First-principles data

Calculations on W on Hf's site next to interstitial O in HfZrO4 (space group Pc) (an ordered alloy, in its lowest form at each charge) with r2SCAN meta-GGA (remark: not checked against measurements) yield a lowest principal value of the elastic dipole (positive if it expands the crystal) (charge +2, Fermi level at the valence band top) of -8.4 eV, a middle principal value of the elastic dipole (positive if it expands the crystal) (charge +2, Fermi level at the valence band top) of 7.4 eV and a highest principal value of the elastic dipole (positive if it expands the crystal) (charge +2, Fermi level at the valence band top) of 9.0 eV.